[DFT (PBEsol)] monoclinic ordered Sn0.25Ge0.3125Si0.4375 in Cm, C atom occupying a Si lattice site (C_Si) (site 1 of 7), 1 out of 14: substitution energy = 2.09 eV
[DFT (PBEsol)] wolframite-type InVO4 in P2/c, W substituting for V, 1 in 4: substitution energy = 0.31 eV
[WC] triclinic MgCd5HgTe7 in P1, I atom occupying a Te lattice site (I_Te) (site 5 of 7), 1 out of 14 (remark: doubtful: it includes the strain energy of another functional's geometry): substitution energy = 0.47 eV
[DFT (PBEsol)] triclinic BaRu2O8 in P-1, N atom occupying an O lattice site (N_O) (site 3 of 3), 1 out of 24 (remark: doubtful: it relaxed to a cell whose proportions differ from the given one's by over 8%): substitution energy = 2.34 eV
[DFT (PBEsol)] Ba2Mg3Al in R-3m, Sn substituting for Al, 1 in 4: substitution energy = -1.25 eV
[rVV10] rhombohedral Pt2Te3 in R-3m, Cd atom occupying a Pt lattice site (Cd_Pt) (next to 3 Pt and 3 Te), 1 out of 16: substitution energy = 0.95 eV
[optPBE-vdW] bixbyite yttrium sesquioxide, Au atom occupying an Y lattice site (Au_Y) (site 1 of 2), 1 out of 16 (remark: doubtful: it includes the strain energy of another functional's geometry): substitution energy = 10.60 eV
[r2SCAN meta-GGA] Cs3PtH5 in P4/mbm, Rb substituting for Cs (14-fold site), 1 in 12: substitution energy = 0.18 eV